DFT results

bismuth tellurochloride (BiTeCl) (space group P6₃mc) (under biaxial strain of +3% in the (0001) plane) was studied in PET-OMat-S+D3(BJ) (machine-learned potential), where its ΔE vs. the undeformed cell equals 9.525 meV atom⁻¹ and its average in-plane stress (tensile positive) equals 1.447 GPa.

CrFeB₄ (space group P-6m2) (+2% [1-100] uniaxial strain) was studied in PET-OMat-S (machine-learned potential), where its ΔE vs. the undeformed cell equals 3.478 meV atom⁻¹ and its uniaxial stress (tension positive) equals 7.226 GPa.

In2Ga3AlN6 (space group Pm) (-1.5% biaxial strain in the (001) plane) was studied in PET-OMat-S (machine-learned potential), where its ΔE vs. the undeformed cell equals 5.896 meV atom⁻¹ and its average in-plane stress (tensile positive) equals -5.069 GPa.

TaRuRhCo (space group Pmmm) (under uniaxial strain of +3% in the [010] direction, other dimensions fixed) was studied in PET-OMat-S (machine-learned potential), where its ΔE vs. the undeformed cell equals 12.24 meV atom⁻¹ and its uniaxial stress (tension positive) equals 9.090 GPa.

Within PET-OMat-S (machine-learned potential), thortveitite-type magnesium pyroarsenate (under biaxial strain of -3% in the (010) plane) is found to have a ΔE vs. the undeformed cell of 10.66 meV atom⁻¹ and an average in-plane stress (tensile positive) of -4.652 GPa.

ZrO2 (space group Pca21) (+1.5% uniaxial strain along [001]) was studied in rigid-ion Morse (force field), where its ΔE vs. the undeformed cell equals 3.413 meV atom⁻¹ and its uniaxial stress (tension positive) equals 6.391 GPa.

Within GFN1-xTB (tight binding), Sn₄Ge₃Si₅ (space group Cm) (under biaxial strain of +3% in the (100) plane) is found to have a ΔE vs. the undeformed cell of 11.50 meV atom⁻¹ and an average in-plane stress (tensile positive) of 1.957 GPa.

galena (lead(II) sulfide) (space group Fm-3m) (+0.75% [001] uniaxial strain) was studied in LDA, where its ΔE vs. the undeformed cell equals 0.683 meV atom⁻¹ and its uniaxial stress (tension positive) equals 1.183 GPa.

Within PET-OMat-S (machine-learned potential), lanthanum zirconate (La₂Zr₂O₇) (space group Fd-3m) (-1% [111] uniaxial strain) is found to have a ΔE vs. the undeformed cell of 1.002 meV atom⁻¹ and a uniaxial stress (tension positive) of -2.206 GPa.

Within PET-OMAD-S (machine-learned potential), PbSbAsO6 (space group P312) (-2.4% biaxial strain in the (0001) plane) is found to have a ΔE vs. the undeformed cell of 14.57 meV atom⁻¹ and an average in-plane stress (tensile positive) of -7.120 GPa.

Within PET-OMat-S (machine-learned potential), Ba₂TiSnO₆ (space group Fm-3m) ((001) biaxial strain, ε∥ = +2.4%, ε⊥ = 0) is found to have a ΔE vs. the undeformed cell of 15.80 meV atom⁻¹ and an average in-plane stress (tensile positive) of 7.140 GPa.

LaYBr₃Cl₃ (space group P-6) (under biaxial strain of +0.75% in the (0001) plane) was studied in GGA-PBE, where its ΔE vs. the undeformed cell equals 0.081 meV atom⁻¹ and its average in-plane stress (tensile positive) equals 0.125 GPa.

Zr₁₀SiAsSb₆ (space group P-31m) (-1% [0001] uniaxial strain) was studied in SevenNet-0 (machine-learned potential), where its ΔE vs. the undeformed cell equals 0.470 meV atom⁻¹ and its uniaxial stress (tension positive) equals -0.736 GPa.

A two-dimensional crystal of Bi₃SbTe₆ (biaxial in-plane strain ε = +1.6%) was studied in r²SCAN, where its ΔE vs. the undeformed cell equals 3.795 meV atom⁻¹ and its mean normal membrane stress (tension positive) equals 1.132 N/m.

Within GGA-PBE, zinc-blende gallium arsenide (space group F-43m) (under biaxial strain of +1% in the (001) plane) is found to have a ΔE vs. the undeformed cell of 1.494 meV atom⁻¹ and an average in-plane stress (tensile positive) of 0.977 GPa.

Within PET-OMat-S (machine-learned potential), a two-dimensional crystal of ordered ZrTa₀.₅Nb₀.₅S₂Se₂ (biaxial in-plane strain ε = +1.5%) is found to have a ΔE vs. the undeformed cell of 4.403 meV atom⁻¹ and a mean normal membrane stress (tension positive) of 1.214 N/m.